Calculated properties

Within transition-state theory on optB88-vdW//r2SCAN+rVV10, the reaction O-H* + RuO4 → O-RuO3(OH)* at a full inhibitor layer of 2,2,6,6-tetramethyl-3,5-heptanedione (enol) (bound by Hthd + OH* → C11H19O2* + H2O; 1.4 per nm²), less one molecule per cell, on amorphous SiO2 with 4.1 OH/nm² (1.45 nm² surface unit cell, gas-phase pressure of 10 Pa) (remark: not checked against measurements; one patch of a glass that a learned potential made; the slab has a lower form; with estimated vibrations) is found to have a log10 k_fwd (k_fwd in s⁻¹, adsorbed reactant) at 250 °C of 0.5.

The reaction ethanedithiol → C2H5S2* + H* (by S-H scission; ethanedithiol = 1,2-ethanedithiol) on amorphous HfO2 with 6.7 OH per nm² (1.19 nm² cell, gas at 10 Pa) was studied in transition-state theory on HSE06-D3(BJ)//r2SCAN+rVV10 (remark: r2SCAN+rVV10 missed its lab check on sticking probabilities; one patch of a glass that a learned potential made; with estimated vibrations), where its log10 k_fwd (k_fwd in s⁻¹, adsorbed reactant) at 250 °C equals 9.6.

The reaction N-[C4H8O]* + RuCp2 → N-Ru(C5H5)* + [C4H8O]C5H5* (RuCp2 = bis(cyclopentadienyl)ruthenium) at a full inhibitor layer of butanal (bound by butanal → C4H8O*; 0.9 per nm²) on a-Si3N4 with 4.3 NH2/nm² and 4.3 NH/nm² (1.16 nm² surface unit cell, gas-phase pressure of 10 Pa) was studied in transition-state theory on optB88-vdW//r2SCAN+rVV10 (remark: not checked against measurements; a higher saddle may lie on the way; from a constrained structure, not a true saddle; its edge-sharing tetrahedra may be unusually reactive; one patch of a glass that a learned potential made; the slab has a lower form; with estimated vibrations), where its log10 k_fwd (k_fwd in s⁻¹, adsorbed reactant) at 250 °C equals -23.2.